{"compound": "Al2YLuO6", "space_group": "Pmma, #51", "system": "Pmma order with 67% unlike pairs", "method": "GGA-PBEsol", "electron band mass [mₑ]": 0.76}
{"compound": "AlGaIn2Sb4", "space_group": "P-4m2, #115", "method": "r²SCAN", "electron band mass [mₑ]": 0.03}
{"compound": "periclase (MgO)", "system": "+2.4% biaxial strain in the (001) plane", "method": "LDA", "electron band mass [mₑ]": 0.34}
{"compound": "HInO2", "space_group": "Pmn2_1, #31", "system": "-3.6% biaxial strain in the (001) plane, other dimensions held", "method": "GGA-PBE", "electron band mass [mₑ]": 0.25}
{"compound": "tetragonal TiPbO3", "system": "-1% biaxial strain in the (001) plane", "method": "GGA-PBE", "remark": "doubtful", "electron band mass [mₑ]": 0.81}
{"compound": "Pb5SnS4Se2", "space_group": "C2/m", "method": "GGA-PBE", "remark": "doubtful: the gap is so narrow that the bands may be inverted", "electron band mass [mₑ]": 0.13}
{"compound": "B4N3P", "space_group": "Cm", "system": "+1.5% biaxial strain in the (001) plane, other dimensions held", "method": "GGA-PBEsol", "electron band mass [mₑ]": 0.44}
{"compound": "Al2Y3BN6", "space_group": "P3m1, #156", "system": "on the lattice of In3Al2BN6", "method": "r²SCAN", "electron band mass [mₑ]": 0.31}
{"compound": "gamma-CuI", "space_group": "F-43m, #216", "system": "-2% biaxial strain in the (111) plane", "method": "GFN1-xTB (tight binding)", "electron band mass [mₑ]": 0.16, "measured": "unstrained CuI (γ, zincblende, F-43m): electron mass = 0.3 m_e"}
{"compound": "TaSrSbO6", "space_group": "F-43m, #216", "system": "on the lattice of CaTaSbO6", "method": "GGA-PBE", "electron band mass [mₑ]": 0.36}
{"compound": "WO3", "space_group": "Cmcm", "system": "-1% uniaxial strain along [100]", "method": "GGA-PBEsol", "electron band mass [mₑ]": 0.38, "measured": "unstrained WO3 (P21/c): electron mass = 0.9 m_e (298 K, approximate value)"}
{"compound": "AlBNP", "space_group": "P3m1, #156", "system": "-3% biaxial strain in the (0001) plane", "method": "r²SCAN", "electron band mass [mₑ]": 0.41}
{"compound": "Ba4HfZrTi2O12", "space_group": "Amm2", "system": "+1% biaxial strain in the (100) plane", "method": "r²SCAN", "electron band mass [mₑ]": 0.89}
{"compound": "Ga2TeSe", "space_group": "P-3m1, #164", "method": "PBE+D3(BJ)", "remark": "doubtful", "electron band mass [mₑ]": 0.08}
{"compound": "PbHg2S2Se", "space_group": "I-4m2, #119", "method": "PBE+D3(BJ)", "electron band mass [mₑ]": 0.30}
{"compound": "TiNaTlF6", "space_group": "F-43m, #216", "method": "GGA-PBE", "remark": "doubtful", "electron band mass [mₑ]": 8.83}
{"compound": "LaYTa2O8", "space_group": "P2", "method": "GGA-PBE", "electron band mass [mₑ]": 1.80}
{"compound": "HfSSe", "space_group": "C2/m, #12", "system": "+1.2% shear strain between [010] and [100]", "method": "rev-vdW-DF2", "remark": "doubtful", "electron band mass [mₑ]": 0.45}
{"compound": "KLaHfTiO6", "space_group": "F-43m", "system": "at 12 GPa", "method": "r²SCAN+rVV10", "remark": "doubtful", "electron band mass [mₑ]": 0.62}
{"compound": "InLiO2", "space_group": "I4_1/amd, #141", "method": "WC", "electron band mass [mₑ]": 0.29}
{"compound": "AlGaYN3", "space_group": "P3m1, #156", "system": "on the lattice of InGaAlN3", "method": "GGA-PBEsol", "electron band mass [mₑ]": 0.21}
{"compound": "Zr2TiGeO8", "space_group": "Cm", "system": "+2% biaxial strain in the (100) plane", "method": "r²SCAN", "electron band mass [mₑ]": 1.42}
{"compound": "Cd4Mg2S3Se3", "space_group": "P3m1, #156", "method": "GGA-PBEsol", "electron band mass [mₑ]": 0.13}
{"compound": "Pb2Sn2SeSTe2", "space_group": "Pm", "method": "GGA-PBE", "remark": "doubtful: the gap is so narrow that the bands may be inverted", "electron band mass [mₑ]": 0.14}